Computed values

Q: What does r²SCAN+U give for MnPb2NaF11 (C2/m, No. 12)?
A: The CBM effective mass is 0.67 m_e.